First-principles data

FeSi (space group Fm-3m) was studied in LAK (remark: not the ground state; doubtful: it includes the strain energy of another functional's geometry), where its structural energy difference relative to the P213 form equals 659.5 meV atom⁻¹.
hexagonal cobalt monosilicide (CoSi) (space group No. 194) (starting prototype: wurtzite) was studied in SevenNet-l3i5 (machine-learned potential), where its structural energy difference relative to the P213 form equals 690.0 meV atom⁻¹.
stishovite (SiO2) (space group P42/mnm) was studied in GGA-PBEsol (remark: doubtful: it includes the strain energy of another functional's geometry), where its structural energy difference relative to the P213 form equals 38.24 meV atom⁻¹.
Within LAK, hexagonal RuGe (space group No. 194) is found to have a structural energy difference relative to the P213 form of 440.1 meV atom⁻¹.
Within GGA-PBE, cubic MgPt (space group No. 221) (remark: doubtful: it includes the strain energy of another functional's geometry) is found to have a structural energy difference relative to the P213 form of -118.0 meV atom⁻¹.
RuSi (space group Pnma) was studied in PET-OMAD-S (machine-learned potential), where its structural energy difference relative to the P213 form equals 58.38 meV atom⁻¹.
NiSi (space group F-43m) was studied in GGA-PBEsol (remark: doubtful: it includes the strain energy of another functional's geometry), where its structural energy difference relative to the P213 form equals 756.2 meV atom⁻¹.
Within GGA-PBE, hexagonal osmium monosilicide (OsSi) (space group No. 194) (starting prototype: wurtzite) is found to have a structural energy difference relative to the P213 form of 782.0 meV atom⁻¹.